HSE06 predicts that a substitutional aluminum impurity at the nickel site (AlNi) (8-fold site) in Hf2IrNi3Si4 [P-4m2] (1 of 12 replaced) has a density of states within about 0.4 eV of the Fermi energy of 0.236 states/eV per atom.